Calculated properties

Ca3AuIn3Si2 (#189) | optB86b-vdW | theoretical E_g 0.00 eV
FeCo4Pd3 (#6) | GGA-PBEsol | net spin moment 1.34 μB/atom
LiRaFeF6 (P312), neutral Cu interstitial, 27-atom cell | GGA-PBEsol | net spin magnetic moment per cell 14 μ_B | largest on-site spin moment 3.837 μ_B
Zr7C2N5 (#2), O-on-N substitution (O_N) (site 1 of 3), 1 in 10 | r²SCAN | lattice parameter a 3.271 Å | b-axis lattice constant 5.668 Å | lattice constant c 9.801 Å | average bond length at the dopant site (6 nearest neighbors) 2.383 Å | relative change in volume per atom 0.073 %
LaY2Cu (P4/mmm), (110) surface, 9.9 Å film | r²SCAN | work function Φ 2.99 eV
Ba3YNb2O9 (#164), neutral native Y interstitial (Y_i), 30-atom cell | OFR2 | electronic DOS in a window of about ±0.4 eV centered on the Fermi energy 0.294 states/eV per atom
MgZn2S2Se (Cm), neutral Zn vacancy (next to 2 S and 2 Se), 36-atom cell | r²SCAN+rVV10 | net spin magnetic moment per cell 1.955 μ_B | largest on-site spin moment 0.341 μ_B
Ge2Bi2Te5 (#1), neutral Bi monovacancy (V_Bi) (site 3 of 4), 36-atom cell | HSE | theoretical largest energy gap near the Fermi level 0.586 eV | theoretical ε(lowest unoccupied) − ε(highest occupied) 0.000 eV
Ru3CoAgAl5 (#8), Pd-on-Ru substitution (Pd_Ru) (next to 1 Ag, 7 Al, 2 Co and 4 Ru), 1 in 9 | HSE (remark: doubtful: it includes the strain energy of another functional's geometry) | substitution energy E_sub 0.29 eV
Cu2P (Fm-3m), (111) surface, 15.6 Å film | LDA | electronic DOS in a window of about ±0.2 eV centered on the Fermi energy 0.440 states/eV per atom
In2Al2Ga2Te5Se (#8) | LDA | direction-averaged hole mass m_h (harmonic mean) 0.399 m_0
CaY2O2(100) slab (#139), 7.8 Å film | LDA (remark: doubtful) | electronic DOS in a window of about ±0.2 eV centered on the Fermi energy 0.724 states/eV per atom